DFT results

Crystal & Space group & Functional & Remark & RbLiI$_2$–KLiI$_2$ mixing energy (Cmcm endmembers as reference) [meV/atom] \\
\hline
KRbLi$_2$I$_4$ & Amm2, no. 38 & PET-MAD-S 1.6 (machine-learned potential) & doubtful: the cell and its end members may not have kept one structure & 1.228 \\